First-principles data

Task: estimate the HSE06 result for ordered Nb2Se1.5S1.5 [No. 2] (2/2 SL).
Answer: volume per atom 19.1 Å3/atom

Q: What does PBEsol give for SrCaAg2AsP [P3m1] (1 + 1 superlattice)?
A: The volume per atom is 22.1 Å3/atom.